Q: What does r²SCAN give for AgZn2WO6 [P21/c]?
A: The electrons per atom (filled shells, Ag 4d) is 9.4, the band centre from the valence band top (filled shells, Ag 4d) is -3.15 eV, the electrons per atom (filled shells, Zn 3d) is 9.9, the band centre from the valence band top (filled shells, Zn 3d) is -4.99 eV, the electrons per atom (filled shells, W 5d) is 3.0 and the band centre from the valence band top (filled shells, W 5d) is -4.93 eV.

Task: estimate the r2SCAN+rVV10 result for CaLaAgSe3 [Cmcm].
Answer: hole mass (along c) 0.66 m_e, hole mass (along a) 1.4 m_e and hole mass (along b) 2.1 m_e